{"compound": "(110)-oriented Mn₂FePtNi₂ surface", "space_group": "P4mm, no. 99", "system": "thickness t = 5.8 Å", "method": "r2SCAN", "magnetic moment per atom [μB per atom]": 2.2}
{"compound": "FeZn", "space_group": "P4/mmm", "system": "(110) surface, 10.7 Å film", "method": "r2SCAN", "magnetic moment per atom [μB per atom]": 1.2}